DFT results

1. monoclinic H2MgHgO2F2 (No. 6): PBEsol+D3 CBM effective mass 0.43 m₀
2. trigonal ZrMo2O8 (No. 164), Zn_Mo, 16.7% Zn substitution: rVV10 cell spin magnetic moment 4 Bohr magnetons, largest on-site spin moment 1.554 Bohr magnetons
3. LaYRhCu (F-43m), (110) surface, 7.4 Å film: HSE06 hybrid DFT calculated VBM–CBM gap 0.00 eV
4. tetragonal ScFeAl5 (No. 123), neutral V_Al (11-fold site), 28-site supercell, all Δμ = 0 relative to the elemental phases: r2SCAN meta-GGA formation energy E_f 2.60 eV
5. monoclinic MoAl5 (No. 15), Au_Al (next to 10 Al and 2 Mo), 1/30 substitution: DFT (PBEsol) substitution energy -0.47 eV
6. orthorhombic CrSbS3(001) (No. 62), film thickness 18.8 Å: r²SCAN+rVV10 total magnetic moment per atom 0.60 μB/atom
7. rhombohedral SnP (No. 166): r²SCAN+D3(BJ) calculated VBM–CBM gap 0.00 eV
8. rhombohedral Ti4VC2N3 (No. 160), O_N (site 3 of 3), 1/12 substitution: HSE06 hybrid DFT DOS within ~0.4 eV of EF 0.287 states/eV per atom
9. orthorhombic Rb2SbF5(001) (No. 63), film thickness 13.6 Å: r2SCAN meta-GGA calculated direct band gap 5.087 eV
10. tetragonal Li4Tl2ICl5 (No. 121): HISS calculated VBM–CBM gap 4.78 eV
11. trigonal Lu2O2Se(11-20) (No. 164), film thickness 5.6 Å: HSE06 hybrid DFT electron affinity 2.26 eV
12. orthorhombic Ca2Rh4NiB4 (No. 69), Cu_Rh (site 1 of 2), 1/12 substitution: DFT (PBEsol) substitution energy 1.56 eV
13. MgCu2SnSe4 (I-4), S substituting for Se, 1 in 16: r2SCAN meta-GGA length of lattice vector a 5.740 angstrom, c-axis lattice parameter 11.55 angstrom, mean dopant–neighbour distance over the 4 closest atoms 2.379 angstrom, ΔV/V (per-atom volumes) -0.932 %
14. trigonal SrAl2Ge2O8 (No. 147): DFT (PBEsol) CBM effective mass 0.44 m₀
15. tetragonal PdTl2(101) (No. 140), film thickness 4.4 Å: HSEsol+SOC (remark: doubtful: it includes the strain energy of another functional's geometry) E_surf 0.69 J/m2
16. B-Ta2O5 (C2/c), Ge substituting for Ta, 1 in 8: DFT-LDA cell spin magnetic moment 1 Bohr magnetons, largest on-site spin moment 0.581 Bohr magnetons